Simulation summary

r2SCAN gives an H atom (neighbours Zn at 1.77 Å (which has 3 O), In at 1.91 Å (4 O); nearest O at 2.80 and 2.83 Å) at an O vacancy holding one H (charge -1; as H on metal; the missing O was bonded to 1 In and 3 Zn; nearest metals Zn at 1.7 Å, In at 2.0 Å, Zn at 2.3 Å, Zn at 3.1 Å and Zn at 3.2 Å) in a-InGaZnO4 at a low density of 4.75 g/cm³ (remark: such values missed their lab check, which had only other elements; a learned potential made the glass; it may ionize in a larger cell; metals trap two of the electrons, and in HSE06 such forms are almost never as stable as charge +1) a quadrupole coupling C_Q of ²H of 0.045 MHz and a field-gradient asymmetry η of 0.54.